DFT results

Q: What does Tersoff (force field) give for ordered Ge0.25Si0.75 (R3m) (under biaxial strain of -0.75% in the (0001) plane)?
A: The lowest zone-center optical phonon frequency (negative if imaginary) is 146.1 cm⁻¹.

Task: estimate the rigid-ion Morse (force field) result for Ba2CaTi3O9 (P4/mmm).
Answer: lowest zone-center optical phonon frequency (negative if imaginary) 92.53 cm⁻¹

Task: estimate the PET-OMat-S (machine-learned potential) result for ordered PdIrGe0.5Si0.5 (P-6m2).
Answer: lowest zone-center optical phonon frequency (negative if imaginary) -95.34 cm⁻¹

Task: estimate the PBEsol result for Au1 Pt1 (P-6m2) (under biaxial strain of +1.5% in the (0001) plane).
Answer: lowest zone-center optical phonon frequency (negative if imaginary) 43.36 cm⁻¹

Task: estimate the PBE result for Ba4 Br4 Ge1 (P-43m).
Answer: lowest zone-center optical phonon frequency (negative if imaginary) 30.73 cm⁻¹

Q: What does SevenNet-0 (machine-learned potential) give for AlB2-type TiB2 (P6/mmm) (-2% biaxial strain in the (11-20) plane)?
A: The lowest zone-center optical phonon frequency (negative if imaginary) is 362.4 cm⁻¹.

Task: estimate the SevenNet-0 (machine-learned potential) result for O6 Pb1 Ru1 Sr2 (P4/mmm).
Answer: lowest zone-center optical phonon frequency (negative if imaginary) -195.3 cm⁻¹

Task: estimate the PET-OMat-S (machine-learned potential) result for InGaSb2 (P3m1) (-3% biaxial strain in the (0001) plane, other dimensions held).
Answer: lowest zone-center optical phonon frequency (negative if imaginary) 27.82 cm⁻¹

Q: What does r2SCAN give for Cu2 Ga1 O4 Sc1 (P-3m1) (biaxially strained by +3% in the (0001) plane, cell otherwise fixed)?
A: The lowest zone-center optical phonon frequency (negative if imaginary) is 56.60 cm⁻¹.

Q: What does MACE-MPA-0 (machine-learned potential) give for Ag2MgPb (P63/mmc)?
A: The lowest zone-center optical phonon frequency (negative if imaginary) is -102.7 cm⁻¹.

Task: estimate the r²SCAN+D3(BJ)-ATM result for S8 Sn3 Zr1 (R-3m) (+1.6% strain along the [0001] axis, no transverse cell relaxation).
Answer: lowest zone-center optical phonon frequency (negative if imaginary) 23.59 cm⁻¹

Q: What does PBEsol give for Sn2GeSiO8 (P2/m) (-2% biaxial strain in the (001) plane)?
A: The lowest zone-center optical phonon frequency (negative if imaginary) is 126.1 cm⁻¹, the mean high-frequency relative permittivity is 4.247 and the long-wavelength index of refraction (isotropic average) is 2.061.

Task: estimate the PBE result for Hg2Nb2O7 (Fd-3m) (+1% biaxial strain in the (001) plane).
Answer: lowest zone-center optical phonon frequency (negative if imaginary) -119.5 cm⁻¹

Task: estimate the LDA result for Mo1 N2 Nb1 (P-3m1).
Answer: lowest zone-center optical phonon frequency (negative if imaginary) 203.0 cm⁻¹

Task: estimate the PET-MAD-S 1.6 (machine-learned potential) result for Al1 Bi1 C2 Ti4 (P-6m2).
Answer: lowest zone-center optical phonon frequency (negative if imaginary) 68.85 cm⁻¹

Q: What does PBEsol give for O3 Si1 Sn1 (Pm-3m)?
A: The lowest zone-center optical phonon frequency (negative if imaginary) is -78.48 cm⁻¹.